When Ti$_{3}$Sr$_{2}$O$_{8}$ (C2/m) is calculated with HSE06, the computed band gap E$_{g}$ is 4.49 eV.
When Mn$_{2}$RaSb$_{2}$ (I4/mmm) is calculated with r²SCAN, the formation energy is -0.71 eV atom⁻¹.
When K$_{2}$GeAs$_{2}$ (Ibam) is calculated with r²SCAN+rVV10, the magnetic moment is 0.00 μB per atom.
We ran r²SCAN on HfWO4 (C2/m) and found that its formation energy is -2.81 eV atom⁻¹.
When LaBi (Fm-3m) is calculated with r²SCAN, the crystal density is 7.82 g/cm^3, the E$_{hull}$ (compound itself excluded from the hull) is -269 meV per atom, the atomisation energy per atom is 4.42 eV atom⁻¹ and the DOS at E$_{F}$ is 0.07 per eV per atom.
We ran r²SCAN on InMg$_{3}$ (P6$_{3}$/mmc) and found that its V/N is 22.2 Å³ per atom.
We ran r²SCAN, harmonic on MoRu2 (C2/m) and found that its lowest Γ-point optical phonon frequency (r2SCAN, negative if imaginary) is 101 cm^-1, its frequency of the top phonon branch at Γ at the r2SCAN level, ignoring LO-TO splitting is 252 cm^-1, its ω$_{min}$ at cell-doubling q-points (r2SCAN, negative if imaginary) is 78 cm^-1, its r2SCAN imaginary soft-mode frequency (most negative value, 0 if none) is 0 cm^-1, its highest r2SCAN phonon frequency is 253 cm^-1 and its average phonon frequency ⟨ω⟩ calculated with r2SCAN is 176 cm^-1.
We ran r²SCAN on V5Al2C3 (R-3m) and found that its K$_{0}$ is 200 GPa.